Simulation summary

## Be2Zn3SSe4 (R3m)
r2SCAN meta-GGA results
E_f: -0.86 eV per atom

## Sr3Pb5O8 (I4mm), on the lattice of Ba3Pb5O8
HSE06 hybrid DFT results
calculated band-gap energy: 2.53 eV

## Pd2InBi3 (Amm2)
r2SCAN meta-GGA results
theoretical density: 10.56 g cm⁻³
average nearest-neighbor distance ⟨dNN⟩: 2.895 angstrom
unit-cell parameter a: 3.339 angstrom
cell length b: 4.139 angstrom
unit cell dimension c: 21.71 angstrom
average distance from the Pd site to its first coordination shell: 3.037 angstrom

## Mo4IrRhNi2 (P4/mmm)
PET-OMat-S (machine-learned potential) results
shear modulus (VRH average): 106.7 GPa
E_VRH: 280.6 GPa
C11: 319.3 GPa
C12: 228.9 GPa
C13: 206.1 GPa
C33: 361.8 GPa

## Ir2Te (P63/mmc)
HSE06 hybrid DFT results
DOS within ~0.2 eV of EF: 0.566 states/eV per atom
shear modulus (VRH average): 66.70 GPa
E_VRH: 180.8 GPa
C11: 283.0 GPa
C12: 184.6 GPa
C13: 159.9 GPa

## Cu3AlTe4 (I-42m), +1% uniaxial strain along [001]
GGA-PBEsol results
V/N: 25.6 Å^3/atom

## K3MgZn2As3O12 (C2)
GGA-PBEsol results
calculated smallest direct gap: 3.333 eV

## Nb10Pb7 (P-31m), -2.4% biaxial strain in the (0001) plane
r2SCAN meta-GGA results
V/N: 20.9 Å^3/atom

## SnTiMoSe6 (P3m1)
r2SCAN+rVV10 results
E_f: -0.68 eV per atom

## MgTaPd2 (Cmmm)
PET-MAD-S 1.6 (machine-learned potential) results
compression modulus: 133 GPa

## BePb3Te3S (R3m), on the lattice of BeHg3Te3S
HSE06 hybrid DFT results
DOS within ~0.2 eV of EF: 0.198 states/eV per atom

## K2PdS2 (Cmc21)
PET-OMat-S (machine-learned potential) results
shear modulus (VRH average): 13.05 GPa
E_VRH: 34.52 GPa
ν (Hill average): 0.323
polycrystalline P-wave velocity: 3.932 km s⁻¹
transverse elastic wave velocity in the polycrystal: 2.010 km s⁻¹
Debye temperature (elastic): 227.5 K